Computed values

neon–strontium neutral-atom pair in isolation, lowest state identified, spin-unrestricted SCF; scalar-relativistic r2SCAN (remark: spin-contaminated, so the true ground state's may differ); net number of unpaired spins (0.3 Å apart): 0.00; net number of unpaired spins (0.35 Å apart): 0.00; net number of unpaired spins (0.4 Å apart): 0.00; net number of unpaired spins (0.45 Å apart): 0.00; net number of unpaired spins (0.5 Å apart): 0.00; net number of unpaired spins (0.6 Å apart): 0.00